{"compound": "glassy Se-Si (38 at.% Si, balance Se)", "method": "r2SCAN+rVV10", "remark": "a learned potential made the glass", "specific heat capacity in the harmonic approximation at 100 K [J g⁻¹ K⁻¹]": 0.226, "specific heat capacity in the harmonic approximation at 150 K [J g⁻¹ K⁻¹]": 0.286, "specific heat capacity in the harmonic approximation at 200 K [J g⁻¹ K⁻¹]": 0.326, "specific heat capacity in the harmonic approximation at 250 K [J g⁻¹ K⁻¹]": 0.351, "specific heat capacity in the harmonic approximation at 300 K [J g⁻¹ K⁻¹]": 0.368, "specific heat capacity in the harmonic approximation at 400 K [J g⁻¹ K⁻¹]": 0.388}